Calculated properties

Task: estimate the AM05 result for CaSiF6 (calcium hexafluorosilicate) (Fm-3m) (remark: doubtful).
Answer: hole effective mass (harmonic mean over directions) 4.860 m₀

Q: What does DFT (r2SCAN) give for vacancy-ordered double perovskite rubidium hexabromotellurate?
A: The hole effective mass (harmonic mean over directions) is 1.565 m₀.

Task: estimate the WC result for CaGeTe2 (P4/mmm).
Answer: hole effective mass (harmonic mean over directions) 0.130 m₀

Task: estimate the DFT (r2SCAN) result for ordered CaZn0.75Hg0.25As (P1).
Answer: hole effective mass (harmonic mean over directions) 0.584 m₀, maximum phonon frequency at Γ (simulation cell) 223.2 1/cm and excess enthalpy over a mechanical mixture of C2/m CaZnAs and C2/m CaHgAs -8.381 meV/atom

Q: What does DFT (r2SCAN) give for ordered Y2NBr1.5Cl1.5 (Cm)?
A: The hole effective mass (harmonic mean over directions) is 2.734 m₀, the maximum phonon frequency at Γ (simulation cell) is 599.4 1/cm and the excess enthalpy over a mechanical mixture of C2/m Y2NCl3 and C2/m Y2NBr3 is 0.337 meV/atom.

Q: What does optB88-vdW give for TaNiGa (F-43m) (remark: doubtful: the gap is so narrow that the bands may be inverted)?
A: The hole effective mass (harmonic mean over directions) is 0.166 m₀.

Q: What does hybrid DFT (HSE06) give for Ag2ZnGeS3Te (Cm) (remark: doubtful)?
A: The hole effective mass (harmonic mean over directions) is 0.729 m₀.

Task: estimate the DFT-LDA result for NaBeP (P4/nmm).
Answer: hole effective mass (harmonic mean over directions) 0.355 m₀, modulus of rigidity (Hill average) 40.84 GPa, isotropic Young's modulus in the Voigt–Reuss–Hill (VRH) scheme 99.54 GPa, c11 147.0 GPa and c12 24.57 GPa